Computed values

crystal, case, theory, remark, decadic logarithm of the reaction rate constant in cm³ per molecule per second at 100 °C in the high-pressure limit, decadic logarithm of the reaction rate constant in cm³ per molecule per second at 200 °C in the high-pressure limit, decadic logarithm of the reaction rate constant in cm³ per molecule per second at 300 °C in the high-pressure limit, decadic logarithm of the reaction rate constant in cm³ per molecule per second at 400 °C in the high-pressure limit
bimolecular gas-phase addition [Ta((CH3)3CN)(N(CH3)2)3] + Si2H6 → [Ta(SiH3NC(CH3)3)(N(CH3)2)3(SiH3)], -, transition-state theory with Eckart tunneling on PBE0-D3(BJ)//ωB97X-D3(BJ), not checked against measurements; a lower saddle may exist; may be far slower at low pressure, -32.5, -28.9, -26.6, -24.9
the gas-phase abstraction Ti(CH3)Cl3 + NH2 → Ti(CH2)Cl3 + NH3, -, transition-state theory with Eckart tunneling on CCSD(T)//ωB97X-D3(BJ), "not checked against measurements; its basis overbinds saddles with such heavy atoms, so the barrier is probably too low", -16.2, -15.6, -15.2, -14.8
gas-phase silylation W((CH3)3CN)2(N(CH3)2)2 + SiH4 → W((CH3)3CN)2(N(CH3)2)(SiH3) + HN(CH3)2, -, transition-state theory with Eckart tunneling on PBE0-D3(BJ)//ωB97X-D3(BJ), not checked against measurements, -30.4, -26.8, -24.4, -22.7
the gas-phase protolysis Pt(MeCp)(CH3)2(NH2) + NH3 → Pt(MeCp)(CH3)(NH2)2 + CH4, -, transition-state theory with Eckart tunneling on r2SCAN-D4//ωB97X-D3(BJ), the same calculation in ωB97M-V missed its lab check on rates, -35.1, -30.8, -27.8, -25.6
the gas-phase ligand exchange SiCl2(CH3)2 + Al(CH3)3 → SiCl(CH3)3 + Al(CH3)2Cl, -, transition-state theory with Eckart tunneling on ωB97M-V//ωB97X-D3(BJ), not checked against measurements, -28.4, -25.7, -23.9, -22.6
homogeneous gas reaction in which TaHBr4 and SiH4 swap ligands to yield TaH2Br3 and SiH3Br, -, transition-state theory with Eckart tunneling on r2SCAN-D4//ωB97X-D3(BJ), not checked against measurements, -26.0, -23.4, -21.7, -20.4
the gas-phase protolysis TiCl3F + HF → TiCl2F2 + HCl, -, transition-state theory with Eckart tunneling on PBE0-D3(BJ)//ωB97X-D3(BJ), the same calculation in ωB97M-V missed its lab check on rates, -16.9, -16.1, -15.6, -15.2
gas-phase protolysis of Ir(hfac)(CO)2 by HCl to IrCl(CO)2 + H(hfac), "Hhfac: hexafluoroacetylacetone (enol), hfac: hexafluoroacetylacetonate", transition-state theory with Eckart tunneling on r2SCAN-D4//ωB97X-D3(BJ), the same calculation in ωB97M-V missed its lab check on rates, -23.6, -21.3, -19.8, -18.7